{"compound": "WTiSe3Te", "space_group": "P3m1", "system": "-1.5% biaxial strain in the (0001) plane", "method": "rVV10", "lattice parameter a [Å]": 3.410, "unit-cell parameter c [Å]": 27.01, "volumetric mass density [g/cm3]": 7.279, "mean NN distance [Å]": 2.631, "shortest Te–neighbor distance in the first coordination shell [Å]": 2.781, "maximum distance from Te to its first-shell neighbors [Å]": 2.784}
{"compound": "trigonal Mg1 O3 Zn2", "space_group": "P3m1, No. 156", "system": "at 20 GPa", "method": "DFT-r2SCAN", "lattice parameter a [Å]": 3.114, "unit-cell parameter c [Å]": 7.578, "volumetric mass density [g/cm3]": 5.300, "mean NN distance [Å]": 1.899, "shortest O–neighbor distance in the first coordination shell [Å]": 1.888, "maximum distance from O to its first-shell neighbors [Å]": 1.910}
{"compound": "MgZrRuRh", "space_group": "F-43m", "method": "DFT-r2SCAN", "lattice parameter a [Å]": 6.356, "volumetric mass density [g/cm3]": 8.264, "mean NN distance [Å]": 2.752}
{"compound": "tetragonal Ag1 In3 Sb2 Te2", "space_group": "P-4m2, No. 115", "system": "(001) in-plane biaxial strain of +1%", "method": "DFT-r2SCAN", "lattice parameter a [Å]": 4.654, "unit-cell parameter c [Å]": 12.91, "volumetric mass density [g/cm3]": 5.648, "mean NN distance [Å]": 2.821, "shortest In–neighbor distance in the first coordination shell [Å]": 2.834, "maximum distance from In to its first-shell neighbors [Å]": 2.857}